Calculated properties

Compound, Case, Theory, Remark, d(Zr–O) of the new bond in the product [Å]
amorphous HfO2 with a surface OH density of 6.7 nm⁻², "reaction O-ZrCl3* + H2O → O-ZrCl2(OH)* + HCl (co-reactant's ligand exchange; following O-H* + ZrCl4 → O-ZrCl3* + HCl; the grafted Zr is bonded to one O and one OH of the surface), simulation box cross-sectional area: 1.19 nm2", r²SCAN+rVV10, one patch of a glass that a learned potential made, 1.93